Task: estimate the r2SCAN+rVV10 result for antipolar orthorhombic (Pbca) Hf0.5Zr0.5O2 with La on 6.25% of the cation sites and compensating vacancies on 1.56% of the O sites (clamped to the polar phase's (001) plane at -2% biaxial strain, in its own lowest orientation, one quasi-random Hf15Zr15La2O63 cell) (remark: not checked against measurements).
Answer: energy relative to the polar Pca21 film -37.9 meV per formula unit

Task: estimate the r2SCAN result for polar orthorhombic (Pca21) Hf0.5Zr0.5O2 with Ti on 6.25% of the cation sites (clamped to the polar phase's (111) plane at 0% biaxial strain, in its own lowest orientation, one quasi-random Hf15Zr15Ti2O64 cell) (remark: not checked against measurements).
Answer: energy relative to the polar Pca21 film 0.0 meV per formula unit

Task: estimate the r2SCAN+rVV10 result for Y-doped monoclinic Hf0.5Zr0.5O2 (P21/c) with Y on 6.25% of cation sites and charge-compensating vacancies on 1.56% of O sites (clamped to the polar phase's (001) plane at +3% biaxial strain, in its own lowest orientation, one quasi-random Hf15Zr15Y2O63 cell) (remark: not checked against measurements).
Answer: energy relative to the polar Pca21 film -93.0 meV per formula unit

Task: estimate the HSE06 on r2SCAN+rVV10 geometries result for polar orthorhombic ZrO2 (space group 29) with cation-site Sr at 3.12% and compensating O vacancies on 1.56% of the O sublattice (clamped to the polar phase's (111) plane at 0% biaxial strain, in its own lowest orientation, one quasi-random Zr31SrO63 cell) (remark: not checked against measurements).
Answer: energy relative to the polar Pca21 film 0.0 meV per formula unit

Q: What does LDA give for monoclinic (P21/c) HfO2 with Ce on 6.25% of the cation sites (clamped to the polar phase's (001) plane at +2% biaxial strain, in its own lowest orientation, one quasi-random Hf30Ce2O64 cell) (remark: not checked against measurements)?
A: The energy relative to the polar Pca21 film is -66.4 meV per formula unit.

Task: estimate the LDA result for Ca-doped monoclinic HfO2 (P21/c) with Ca on 3.12% of cation sites and charge-compensating vacancies on 1.56% of O sites (clamped to the polar phase's (001) plane at 0% biaxial strain, in its own lowest orientation, one quasi-random Hf31CaO63 cell) (remark: not checked against measurements).
Answer: energy relative to the polar Pca21 film -37.3 meV per formula unit

Task: estimate the HSE06 on r2SCAN+rVV10 geometries result for Si-substituted Pca2₁ HfO2, 6.25% of cation sites (clamped to the polar phase's (001) plane at -3% biaxial strain, in its own lowest orientation, one quasi-random Hf30Si2O64 cell) (remark: not checked against measurements).
Answer: energy relative to the polar Pca21 film -27.9 meV per formula unit

Q: What does PBEsol give for Ga:Hf0.5Zr0.5O2 in the antipolar Pbca phase, 6.25 cation% Ga, with compensating V_O on 1.56% of O sites (clamped to the polar phase's (001) plane at 0% biaxial strain, in its own lowest orientation, one quasi-random Hf15Zr15Ga2O63 cell) (remark: not checked against measurements)?
A: The energy relative to the polar Pca21 film is -1.0 meV per formula unit.

Q: What does PBEsol give for Al-doped monoclinic HfO2 (P21/c) with Al on 6.25% of cation sites and charge-compensating vacancies on 1.56% of O sites (clamped to the polar phase's (111) plane at +1% biaxial strain, in its own lowest orientation, one quasi-random Hf30Al2O63 cell) (remark: not checked against measurements; the monoclinic phase is strongly distorted)?
A: The energy relative to the polar Pca21 film is 25.8 meV per formula unit.

Q: What does PBEsol give for polar orthorhombic Hf0.5Zr0.5O2 (space group 29) with cation-site Ca at 3.12% and compensating O vacancies on 1.56% of the O sublattice (clamped to the polar phase's (111) plane at -1% biaxial strain, in its own lowest orientation, one quasi-random Zr16Hf15CaO63 cell) (remark: not checked against measurements)?
A: The energy relative to the polar Pca21 film is 0.0 meV per formula unit.

Task: estimate the LDA result for antipolar o-HfO2 (Pbca) (clamped to the polar phase's (111) plane at +2% biaxial strain, in its own lowest orientation) (remark: not checked against measurements).
Answer: energy relative to the polar Pca21 film -9.7 meV per formula unit

Task: estimate the LDA result for antipolar orthorhombic (Pbca) ZrO2 doped with 6.25 cat.% Ce (clamped to the polar phase's (001) plane at -3% biaxial strain, in its own lowest orientation, one quasi-random Zr30Ce2O64 cell) (remark: not checked against measurements).
Answer: energy relative to the polar Pca21 film -82.2 meV per formula unit

Task: estimate the r2SCAN+rVV10 result for t-Hf0.5Zr0.5O2 (P42/nmc) (clamped to the polar phase's (111) plane at +1% biaxial strain, in its own lowest orientation, one quasi-random Hf16Zr16O64 cell) (remark: this method missed its lab check).
Answer: energy relative to the polar Pca21 film 51.4 meV per formula unit

Task: estimate the LDA result for antipolar o-ZrO2 (Pbca) (clamped to the polar phase's (111) plane at -3% biaxial strain, in its own lowest orientation) (remark: not checked against measurements).
Answer: energy relative to the polar Pca21 film -21.9 meV per formula unit

Task: estimate the PBEsol result for Al:Hf0.5Zr0.5O2 in the antipolar Pbca phase, 6.25 cation% Al, with compensating V_O on 1.56% of O sites (clamped to the polar phase's (111) plane at 0% biaxial strain, in its own lowest orientation, one quasi-random Hf15Zr15Al2O63 cell) (remark: not checked against measurements).
Answer: energy relative to the polar Pca21 film -0.5 meV per formula unit

Q: What does HSE06 on r2SCAN+rVV10 geometries give for Ba-doped monoclinic HfO2 (P21/c) with Ba on 3.12% of cation sites and charge-compensating vacancies on 1.56% of O sites (clamped to the polar phase's (111) plane at 0% biaxial strain, in its own lowest orientation, one quasi-random Hf31BaO63 cell) (remark: not checked against measurements; the monoclinic phase is strongly distorted)?
A: The energy relative to the polar Pca21 film is 17.1 meV per formula unit.

Q: What does HSE06 on r2SCAN+rVV10 geometries give for antipolar orthorhombic (Pbca) ZrO2 with Mg on 3.12% of the cation sites and compensating vacancies on 1.56% of the O sites (clamped to the polar phase's (111) plane at -3% biaxial strain, in its own lowest orientation, one quasi-random Zr31MgO63 cell) (remark: not checked against measurements)?
A: The energy relative to the polar Pca21 film is -15.1 meV per formula unit.

Q: What does r2SCAN+rVV10 give for Ce-substituted Pca2₁ Hf0.5Zr0.5O2, 6.25% of cation sites (clamped to the polar phase's (001) plane at -3% biaxial strain, in its own lowest orientation, one quasi-random Hf15Zr15Ce2O64 cell) (remark: not checked against measurements)?
A: The energy relative to the polar Pca21 film is -63.3 meV per formula unit.

Task: estimate the LDA result for Sc:ZrO2 in the antipolar Pbca phase, 6.25 cation% Sc, with compensating V_O on 1.56% of O sites (clamped to the polar phase's (001) plane at -1% biaxial strain, in its own lowest orientation, one quasi-random Zr30Sc2O63 cell) (remark: not checked against measurements).
Answer: energy relative to the polar Pca21 film -13.6 meV per formula unit

Q: What does LDA give for polar orthorhombic ZrO2 (space group 29) with cation-site Ba at 3.12% and compensating O vacancies on 1.56% of the O sublattice (clamped to the polar phase's (111) plane at +2% biaxial strain, in its own lowest orientation, one quasi-random Zr31BaO63 cell) (remark: not checked against measurements)?
A: The energy relative to the polar Pca21 film is 0.0 meV per formula unit.

Task: estimate the r2SCAN result for the P21/c monoclinic phase of HfO2 with Ti dopants occupying 6.25% of cation sites (clamped to the polar phase's (111) plane at -3% biaxial strain, in its own lowest orientation, one quasi-random Hf30Ti2O64 cell) (remark: not checked against measurements; the monoclinic phase is strongly distorted).
Answer: energy relative to the polar Pca21 film -44.0 meV per formula unit

Task: estimate the HSE06 on r2SCAN+rVV10 geometries result for polar orthorhombic (Pca21) HfO2 with Sr on 3.12% of the cation sites and compensating vacancies on 1.56% of the O sites (clamped to the polar phase's (001) plane at +3% biaxial strain, in its own lowest orientation, one quasi-random Hf31SrO63 cell) (remark: not checked against measurements).
Answer: energy relative to the polar Pca21 film -22.8 meV per formula unit

Task: estimate the r2SCAN result for antipolar orthorhombic (Pbca) ZrO2 with Ge on 6.25% of the cation sites (clamped to the polar phase's (001) plane at +1% biaxial strain, in its own lowest orientation, one quasi-random Zr30Ge2O64 cell) (remark: not checked against measurements).
Answer: energy relative to the polar Pca21 film 40.7 meV per formula unit

Q: What does r2SCAN+rVV10 give for Gd:ZrO2 in the antipolar Pbca phase, 6.25 cation% Gd, with compensating V_O on 1.56% of O sites (clamped to the polar phase's (001) plane at -1% biaxial strain, in its own lowest orientation, one quasi-random Zr30Gd2O63 cell) (remark: not checked against measurements)?
A: The energy relative to the polar Pca21 film is -11.8 meV per formula unit.

Q: What does LDA give for polar orthorhombic Hf0.5Zr0.5O2 (space group 29) with cation-site Gd at 6.25% and compensating O vacancies on 1.56% of the O sublattice (clamped to the polar phase's (111) plane at -1% biaxial strain, in its own lowest orientation, one quasi-random Hf15Zr15Gd2O63 cell) (remark: not checked against measurements)?
A: The energy relative to the polar Pca21 film is 0.0 meV per formula unit.

Q: What does PBEsol give for antipolar orthorhombic (Pbca) ZrO2 with Ca on 3.12% of the cation sites and compensating vacancies on 1.56% of the O sites (clamped to the polar phase's (001) plane at -3% biaxial strain, in its own lowest orientation, one quasi-random Zr31CaO63 cell) (remark: not checked against measurements)?
A: The energy relative to the polar Pca21 film is -78.4 meV per formula unit.

Task: estimate the PBEsol result for Mg-doped monoclinic HfO2 (P21/c) with Mg on 3.12% of cation sites and charge-compensating vacancies on 1.56% of O sites (clamped to the polar phase's (111) plane at +3% biaxial strain, in its own lowest orientation, one quasi-random Hf31MgO63 cell) (remark: not checked against measurements).
Answer: energy relative to the polar Pca21 film -56.6 meV per formula unit

Q: What does HSE06 on r2SCAN+rVV10 geometries give for antipolar orthorhombic (Pbca) Hf0.5Zr0.5O2 doped with 6.25 cat.% Ge (clamped to the polar phase's (001) plane at -1% biaxial strain, in its own lowest orientation, one quasi-random Hf15Zr15Ge2O64 cell) (remark: not checked against measurements)?
A: The energy relative to the polar Pca21 film is 12.0 meV per formula unit.

Task: estimate the r2SCAN result for Y-doped monoclinic ZrO2 (P21/c) with Y on 6.25% of cation sites and charge-compensating vacancies on 1.56% of O sites (clamped to the polar phase's (001) plane at -1% biaxial strain, in its own lowest orientation, one quasi-random Zr30Y2O63 cell) (remark: not checked against measurements).
Answer: energy relative to the polar Pca21 film -28.6 meV per formula unit

Q: What does PBEsol give for Si-substituted Pca2₁ ZrO2, 6.25% of cation sites (clamped to the polar phase's (111) plane at -1% biaxial strain, in its own lowest orientation, one quasi-random Zr30Si2O64 cell) (remark: not checked against measurements)?
A: The energy relative to the polar Pca21 film is 0.0 meV per formula unit.

Task: estimate the HSE06 on r2SCAN+rVV10 geometries result for monoclinic (P21/c) Hf0.5Zr0.5O2 with Sc on 6.25% of the cation sites and compensating vacancies on 1.56% of the O sites (clamped to the polar phase's (111) plane at 0% biaxial strain, in its own lowest orientation, one quasi-random Hf15Zr15Sc2O63 cell) (remark: not checked against measurements; the monoclinic phase is strongly distorted).
Answer: energy relative to the polar Pca21 film 13.0 meV per formula unit